gas-phase ion-pair formation e⁻ + PCl2(hmds) → PCl2⁻ + hmds⁺ (rearranged) + e⁻, hmds: bis(trimethylsilyl)amido / r2SCAN-D4//ωB97X-D3(BJ) (remark: not checked against measurements) / thermochemical reaction threshold ΔE(0 K): 7.69 eV
gas-phase dissociative electron attachment e⁻ + SiCl3(hmds) → SiCl2(hmds)⁻ + Cl, hmds: bis(trimethylsilyl)amido / ωB97M-V//ωB97X-D3(BJ) (remark: not checked against measurements) / thermochemical reaction threshold ΔE(0 K): 2.29 eV
gas-phase dissociative ionization e⁻ + Nb(O)H(OiPr)2 → NbO(OiPr)2⁺ + H + 2 e⁻ / B2GP-PLYP-D3(BJ)//ωB97X-D3(BJ) (remark: not checked against measurements) / thermochemical reaction threshold ΔE(0 K): 9.83 eV
gas-phase dissociative ionization e⁻ + P(NH2)(OtBu)2 → P(NH2)(OtBu) + OtBu⁺ (rearranged) + 2 e⁻ / B2GP-PLYP-D3(BJ)//ωB97X-D3(BJ) (remark: not checked against measurements) / thermochemical reaction threshold ΔE(0 K): 9.68 eV
gas-phase ion-pair formation e⁻ + TeCl(NHtBu) → TeCl⁻ + NHtBu⁺ (rearranged) + e⁻ / CCSD(T)//ωB97X-D3(BJ) (remark: not checked against measurements) / thermochemical reaction threshold ΔE(0 K): 5.00 eV
gas-phase dissociative ionization e⁻ + TiCl(NMe2)2 → TiCl(NMe2) + NMe2⁺ (rearranged) + 2 e⁻ / ωB97M-V//ωB97X-D3(BJ) (remark: not checked against measurements) / thermochemical reaction threshold ΔE(0 K): 9.22 eV
the gas-phase dissociative electron attachment e⁻ + MgCl(NiPr2) → MgCl + NiPr2⁻ / B2GP-PLYP-D3(BJ)//ωB97X-D3(BJ) (remark: not checked against measurements) / thermochemical reaction threshold ΔE(0 K): 2.34 eV
gas-phase dissociative electron attachment e⁻ + CoCp(OH2) → CoCp⁻ + H2O / CCSD(T)//ωB97X-D3(BJ) (remark: not checked against measurements; some of this molecule's thresholds have a large triples correction; a structure keeps a stray imaginary mode) / thermochemical reaction threshold ΔE(0 K): 0.11 eV
gas-phase Fe(CO)₄⁺ production via e⁻ + Fe(CO)₄(N₂) → Fe(CO)₄⁺ + N₂ + 2e⁻ / r2SCAN-D4//ωB97X-D3(BJ) (remark: the double hybrid and the other functionals disagree; a ground state's spin is unsure) / thermochemical reaction threshold ΔE(0 K): 8.46 eV
gas-phase ion-pair formation e⁻ + W(CO)4(NCMe) → W(CO)4⁻ + MeCN⁺ + e⁻, NCMe: acetonitrile / ωB97M-V//ωB97X-D3(BJ) (remark: not checked against measurements) / thermochemical reaction threshold ΔE(0 K): 11.67 eV
the gas-phase dissociative ionization e⁻ + Ti(GeH3)(NMe2)3 → Ti(NMe2)3 + GeH3⁺ + 2 e⁻ / B2GP-PLYP-D3(BJ)//ωB97X-D3(BJ) (remark: not checked against measurements) / thermochemical reaction threshold ΔE(0 K): 10.74 eV
the gas-phase ion-pair formation e⁻ + Hf(NMe2)3(SMe) → Hf(NMe2)2(SMe)⁺ + NMe2⁻ + e⁻ / B2GP-PLYP-D3(BJ)//ωB97X-D3(BJ) (remark: not checked against measurements) / thermochemical reaction threshold ΔE(0 K): 9.34 eV